DFT (PBEsol) run on InPd2Pt2 in Immm, No. 71 finished: theoretical energy band gap = 0.00 eV
DFT (PBEsol) run on WMoSi2C4 in P3m1, No. 156 finished: heat of formation = 0.19 eV per atom